Simulation summary

Calculations on the (10-10) surface of zirconium nitride (ZrN) (space group P6_3/mmc) (8.2 Å thick film) with PBEsol yield a surface energy σ of 1.8 J/m².